DFT results

PrNiGe2 (Cmcm), (001) surface, 4.2 Å film by DFT-PBEsol -> net spin moment 0.63 Bohr magnetons per atom
Co2CuAl2 (Fmmm) by DFT-r2SCAN -> net spin moment 0.55 Bohr magnetons per atom
NbFe2In(110) surface (No. 225), 6.4 Å thick by HISS -> net spin moment 1.24 Bohr magnetons per atom
Na2Fe2OSe2 (I4/mmm) by DFT-PBEsol -> net spin moment 1.08 Bohr magnetons per atom
manganese disilicide, (001)-oriented film, thickness ≈ 15 Å by WC -> net spin moment 0.28 Bohr magnetons per atom
FeCo3 (No. 164) by DFT-HSE06 -> net spin moment 2.04 Bohr magnetons per atom
TbRh2Ge2(100) surface (No. 139), 6.1 Å thick by DFT-HSE06 -> net spin moment 1.26 Bohr magnetons per atom
Mn2ZrWO8(010) surface (No. 65), 7.0 Å thick by DFT-PBEsol (remark: not the ground state) -> net spin moment 0.67 Bohr magnetons per atom
Rh3Co7 (Amm2) by DFT-PBEsol -> net spin moment 1.32 Bohr magnetons per atom
VPt3, (001)-oriented film, thickness ≈ 9 Å, indexed as {0001} in the underlying hexagonal cell, Pd substituted for the outermost Pt by DFT-r2SCAN (remark: doubtful) -> net spin moment 0.09 Bohr magnetons per atom
MnFeCo2As2 (No. 26) by DFT-PBEsol -> net spin moment 0.88 Bohr magnetons per atom
Ni8Cu2Au (No. 12) by DFT-PBEsol -> net spin moment 0.37 Bohr magnetons per atom
LaCo2 (P6/mmm), (11-20) surface, 3.9 Å film by AM05 -> net spin moment 0.74 Bohr magnetons per atom
KRb2TiCl6 (No. 148) by r²SCAN+D3(BJ)-ATM -> net spin moment 0.10 Bohr magnetons per atom
Sr2NiF6 (No. 164) by DFT-r2SCAN -> net spin moment 0.22 Bohr magnetons per atom
chromium diarsenide(010) surface (No. 36), 5.7 Å thick by rSCAN -> net spin moment 1.00 Bohr magnetons per atom